Simulation summary

Task: estimate the DFT (PBEsol) result for BaSr$_{3}$C$_{8}$ (space group C2).
Answer: electron band mass 0.53 m0

Q: What does DFT (PBEsol) give for MgHfF$_{6}$ (space group R$\bar{3}$)?
A: The electron band mass is 0.61 m0.

Task: estimate the DFT (PBEsol) result for BaSnSeO$_{6}$ (space group P312).
Answer: electron band mass 0.51 m0

Task: estimate the HSE06 hybrid DFT result for Pb$_{3}$GeS$_{3}$Se (space group Pmmm).
Answer: electron band mass 0.16 m0

Q: What does DFT-LDA give for Pb$_{3}$ZnS$_{2}$Te$_{2}$ (space group R3m)?
A: The electron band mass is 0.54 m0.

Q: What does r2SCAN meta-GGA give for NbCoPb (space group F$\bar{4}$3m)?
A: The electron band mass is 1.33 m0.

Q: What does HLE16 give for AuPbAs (space group R3m)?
A: The electron band mass is 0.24 m0.

Q: What does r2SCAN meta-GGA give for Ca$_{4}$CdTe$_{5}$ (space group I4/mmm) (remark: doubtful)?
A: The electron band mass is 1.39 m0.

Task: estimate the DFT (PBEsol) result for SrHfAs$_{2}$O$_{8}$ (space group P$\bar{3}$m1).
Answer: electron band mass 0.47 m0

Q: What does DFT (PBEsol) give for Sr$_{2}$Si$_{2}$As$_{3}$P (space group C2) (remark: doubtful)?
A: The electron band mass is 0.38 m0.

Q: What does DFT (PBEsol) give for MgGeAsP (space group I2$_{1}$2$_{1}$2$_{1}$)?
A: The electron band mass is 0.15 m0.

Task: estimate the rMS-RPBEl result for CsNO$_{3}$ (cesium nitrate) (space group R3m).
Answer: electron band mass 3.08 m0

Task: estimate the HLE17 result for ZnIn2S2Se2 (space group P1).
Answer: electron band mass 0.25 m0

Q: What does r2SCAN meta-GGA give for InTaF$_{6}$ (space group Fm$\bar{3}$m) (remark: doubtful: two programs disagree under PBEsol)?
A: The electron band mass is 3.31 m0.

Task: estimate the r2SCAN meta-GGA result for CsRbLiRhBr6 (space group P3m1) (remark: doubtful).
Answer: electron band mass 1.24 m0

Task: estimate the DFT (PBEsol) result for Ba$_{2}$FeSbO$_{6}$ (space group Fm$\bar{3}$m) (remark: not the ground state).
Answer: electron band mass 0.57 m0